DFT results

[HSE06] orthorhombic Sb2Se3 (Pnma): formation energy = -0.3 eV per atom [experimental value: formation enthalpy = -127.7 kJ/mol (298 K)]